Simulation summary

Re on Si's site in 4H-SiC (P63mc) (on the 2b site with 4 C neighbours at a mean 1.89 Å) was studied in DFT-r2SCAN, where its net atomic charge of Re from Bader analysis, defect charge state +3 equals 1.66 e, its net atomic charge of Re from Bader analysis, defect charge state +2 equals 1.55 e, its net atomic charge of Re from Bader analysis, defect charge state +1 equals 1.42 e, its net atomic charge of Re from Bader analysis, defect charge state 0 equals 1.22 e and its net atomic charge of Re from Bader analysis, defect charge state -1 equals 1.03 e.